First-principles data

MgAuGa2 (space group P63mc, no. 186), ISPIN = 1 by r2SCAN → volume 18.5 A^3/atom